DFT results

Compound, Case, Functional, Remark, "Energy at the top of the reaction barrier, taking the isolated uncharged passivated site plus H2O in vacuum as zero [eV]"
N3≡Ga• dangling bond near the SiO2/Al0.25Ga0.75N polar-face interfaces, "0.6 Å into the Al0.25Ga0.75N from interface 1, the metal face, (0001), of Al0.25Ga0.75N against SiO2, total charge 0, reaction: among the atoms of Ga-H + H2O, a step that breaks Ga-H and O-H and forms Ga-O and H-H", HISS, one path at one site in one model; a more direct path may be much lower; not checked against measurements, -1.06